[GGA-PBEsol] L12 Pt3Ti (space group #221): density of states within about 0.2 eV of the Fermi energy = 0.418 states/eV per atom, mean Fermi velocity ⟨vF⟩ = 2.608 10⁵ m/s
[GGA-PBEsol] LaNi2Si(11-20) surface (space group #166), 4.0 Å slab: density of states within about 0.2 eV of the Fermi energy = 0.955 states/eV per atom
[LDA] CN5Zr6(100) surface (space group #12), 14.5 Å slab: density of states within about 0.2 eV of the Fermi energy = 0.378 states/eV per atom
[GGA-PBEsol] PtNiGa2 (space group P4/mmm), (110) surface, 4.2 Å film (remark: doubtful): density of states within about 0.2 eV of the Fermi energy = 0.597 states/eV per atom
[LDA] VO2 (vanadium dioxide), slab model of the (100) surface, t ≈ 11 Å, outermost O atoms replaced with Se: density of states within about 0.2 eV of the Fermi energy = 0.611 states/eV per atom, spin polarization near EF = 31.76 %
[PBE+D3(BJ)] Pb3GeSn2 (space group Imm2), (010) surface, 7.0 Å film: density of states within about 0.2 eV of the Fermi energy = 0.629 states/eV per atom
[GGA-PBE] C14 ZrAl2 (space group P63/mmc), (10-10) surface, 9.2 Å film: density of states within about 0.2 eV of the Fermi energy = 0.610 states/eV per atom
[LDA] Fe3Sn(110) surface (space group #225), 8.4 Å slab: density of states within about 0.2 eV of the Fermi energy = 0.965 states/eV per atom, spin polarization near EF = -47.94 %, max. atomic spin moment ms = 2.639 μ_B